Simulation summary

In7P5As2 (C2), C2 order with 48% unlike pairs / GFN1-xTB (tight binding) / shear modulus (Hill average) 20.97 GPa / Young's modulus (Hill average) 56.63 GPa / Poisson's ratio (Hill average) 0.350 / Vickers hardness (empirical estimate) 3.167 GPa / longitudinal speed of sound in a polycrystal 4.319 km/s / transverse speed of sound in a polycrystal 2.074 km/s
Cd2Al3InSe8 (C2) / PET-MAD-S 1.6 (machine-learned potential) / shear modulus (Hill average) 20.15 GPa / Young's modulus (Hill average) 50.96 GPa
Na₂ClBr (#166) / SevenNet-0 (machine-learned potential) / shear modulus (Hill average) 11.90 GPa / Young's modulus (Hill average) 30.10 GPa / elastic constant C11 37.09 GPa / elastic constant C12 13.03 GPa / elastic constant C13 14.60 GPa / elastic constant C33 33.13 GPa
AgCu₂Sn intermetallic (#25) / PET-OMat-S (machine-learned potential) / shear modulus (Hill average) 24.52 GPa / Young's modulus (Hill average) 67.44 GPa